Simulation summary

surface reaction HfNF<sub>3</sub>_ads → HfNF<sub>2</sub>_ads + F_ads on HfN(100), Hf/N termination by RPBE//rev-vdW-DF2 → E<sub>TS</sub> − E<sub>IS</sub>, with the adsorbed reactant as initial state 1.23 eV
In-Ga-O in the amorphous phase (In:Ga at. ratio 1:5), O atom (bonded to 3 Ga; 2.36 Å from the defect) at an O vacancy holding two H (charge 0; as two H on metals; the missing O was bonded to 3 Ga; nearest metals Ga at 2.0 Å, Ga at 2.1 Å, Ga at 2.5 Å, Ga at 3.4 Å and In at 3.5 Å) by r2SCAN meta-GGA (remark: such values missed their lab check; a learned potential made the glass) → C_Q(¹⁷O) 5.35 MHz, η (EFG) 0.43